Calculated properties

Si2H6 on a Si(100)-(2×1) slab whose dimer atoms each carry one F, molecularly adsorbed at 0.85 per nm²; r2SCAN+rVV10 (remark: at best metastable, as a reacted form is lower in r2SCAN+rVV10); deformation energy of the surface 0.06 eV; deformation energy of the adsorbate 0.06 eV; interaction energy of the deformed adsorbate and surface -0.51 eV; nonlocal dispersion term of the adsorption energy -0.28 eV
O adatom on clean m-ZrO2(001), coverage of 0.93 nm⁻²; r2SCAN+rVV10 (remark: the surface is metastable, as it has a lower form); deformation energy of the surface 1.12 eV; interaction energy of the deformed adsorbate and surface -4.12 eV; nonlocal dispersion term of the adsorption energy -0.11 eV; zero-point energy change on adsorption 0.08 eV; highest harmonic wavenumber of the adsorbate 885 cm-1
H2O on the clean WC(0001) surface, W-terminated, molecularly adsorbed at 1.14 per nm²; r2SCAN+rVV10; deformation energy of the surface 0.05 eV; deformation energy of the adsorbate 0.01 eV; interaction energy of the deformed adsorbate and surface -0.90 eV; nonlocal dispersion term of the adsorption energy -0.15 eV; zero-point energy change on adsorption 0.09 eV; highest harmonic wavenumber of the adsorbate 3749 cm-1
SiH4 adsorbed on Ge(100)-(2×1), with one OH and one H on each dimer, and every OH on the same side of the row, coverage 0.78 per nm², intact; r2SCAN+rVV10; deformation energy of the surface 0.01 eV; deformation energy of the adsorbate 0.01 eV; interaction energy of the deformed adsorbate and surface -0.33 eV; nonlocal dispersion term of the adsorption energy -0.17 eV; zero-point energy change on adsorption 0.05 eV; highest harmonic wavenumber of the adsorbate 2254 cm-1